Simulation summary

* RuGaF6 (No. 148): HSE06 calculated energy gap between occupied and unoccupied states 2.799 eV, largest atomic spin magnetic moment 0.749 Bohr magnetons
* CaIrGaAl (No. 160), (11-20) facet, 8.5 Å thick film: r2SCAN+SOC density of states N(E) averaged over approximately EF ± 0.2 eV 0.648 states/eV per atom
* In2AlPSb2 (No. 119), (100) facet, 8.8 Å thick film: HISS+SOC calculated minimum direct energy gap 1.629 eV
* ZrNb3CN3 (No. 156), N-site P (site 1 of 3), substituted fraction x = 1/12: r2SCAN cell length a 3.089 Å, lattice constant c 11.10 Å, ⟨d⟩ from the doped site to its 6 NNs 2.383 Å, relative change in volume per atom 3.222 %
* Fe3O4 (Amm2), B substituting for O (site 2 of 3), 1 in 24: HSE06 (remark: doubtful: it includes the strain energy of another functional's geometry) substitutional energy 6.4 eV
* Pb2Sn2SeTe3 (No. 1), neutral antisite Se on the Te sublattice (site 1 of 3), 32-atom supercell: PBEsol average displacement of first-nearest-neighbor atoms away from the defect site -0.102 Å, maximum change in position of a host atom 0.174 Å
* Mg9In2Al (No. 123), Mg-site Cd (site 1 of 4), substituted fraction x = 1/36: SOGGA substitutional energy -0.1 eV
* Ca2CoC2N2 (C2/c), Mn substituting for Co, 1 in 4: HSE06 (remark: doubtful: it includes the strain energy of another functional's geometry) substitutional energy -0.3 eV